fluorite-type niobium dihydride by DFT (LDA) -> bulk modulus B_0 200 GPa
Cu4In3Sn in Pmm2 by PET-OMat-S (machine-learned potential) -> bulk modulus B_0 68 GPa